According to DFT (r2SCAN), SnTe3O8 (Ia-3) has an electrons per atom (filled shells, Te 5p) of 1.9, a band centre from the valence band top (filled shells, Te 5p) of -3.98 eV, an electrons per atom (filled shells, O 2p) of 5.0 and a band centre from the valence band top (filled shells, O 2p) of -2.42 eV.
According to DFT (r2SCAN), AgAuZn (Cm) has an electrons per atom (filled shells, Ag 4d) of 9.9, a band centre from the Fermi level (filled shells, Ag 4d) of -5.10 eV, an electrons per atom (filled shells, Au 5d) of 9.8, a band centre from the Fermi level (filled shells, Au 5d) of -4.87 eV, an electrons per atom (filled shells, Zn 3d) of 10 and a band centre from the Fermi level (filled shells, Zn 3d) of -7.80 eV.